Simulation summary

DFT-LDA run on monoclinic copper nickel tin oxide (Cu2NiSnO4) [P2/m, no. 10], Cd_{Cu} (site 1 of 2), on 1 of 8 sublattice sites (remark: doubtful: the moment doesn't fit the electron count, so bands are partly filled on this k-mesh) finished: net spin moment of the cell = 7.713 μB, largest spin moment on one atom = 1.436 μB
GGA-PBEsol run on Ta3Fe7CoSn [R3m] finished: density of states within about 0.4 eV of the Fermi level = 1.087 states/eV per atom, spin polarisation near the Fermi level = -23.03 %, largest spin moment on one atom = 1.634 μB, energy of mixing from Ta3Fe8Sn and Ta3Co8Sn in the R3m structure = 5.450 meV/atom
GGA-PBEsol run on orthorhombic Fe-Ir compound Fe2Ir [Cmcm, no. 63] (remark: not the ground state; doubtful) finished: volume = 11 Å³/atom
mBEEF run on Heusler YPd2Sn (110) surface, t_film = 7.1 Å finished: work function = 3.7 eV
DFT-LDA run on tetragonal Sr-Mg-Ag compound Sr4Mg3Ag (110) surface [P4/mmm, no. 123], t_film = 5.7 Å finished: work function = 1.6 eV
vdW-DF-cx run on hexagonal Ru-Co-Cu compound Ru2Co3Cu5 [P-6m2, no. 187], Ag_{Cu} (site 1 of 3), 20% Ag-doped finished: density of states within about 0.4 eV of the Fermi level = 0.841 states/eV per atom, spin polarisation near the Fermi level = -12.15 %, net spin moment of the cell = 3.177 μB, largest spin moment on one atom = 1.263 μB
GGA-PBEsol run on monoclinic lanthanum yttrium tin nitride (La2YSnN) [P2/m, no. 10], Zr_{Y}, on 1 of 6 sublattice sites finished: substitution energy = 0.7 eV
r²SCAN run on Y8CSe3S4 [R-3m], neutral Y vacancy (next to 3 S and 3 Se), 32-atom cell finished: density of states within about 0.4 eV of the Fermi level = 0.332 states/eV per atom